| Formula | System | Functional | Si-Cl distance at the transition state (a bond that the reaction forms) [Å] | Ge-H distance at the transition state (a bond that the reaction forms) [Å] | Cl-H distance at the transition state (a bond that the reaction breaks) [Å] | Si-Ge distance at the transition state (a bond that the reaction breaks) [Å] | Lower bound on the transition state's imaginary frequency [cm-1] |
|---|---|---|---|---|---|---|---|
| Ge(111) with a single hydrogen atom chemisorbed on each first-layer germanium atom | etch step (*Ge)SiCl3 + HCl(g) → *GeH + SiCl4(g) (HCl breaking the last Si-Ge back bond), lateral cell size: 1.25 nm² | r2SCAN+rVV10 | 2.70 | 1.95 | 1.77 | 2.86 | 775 |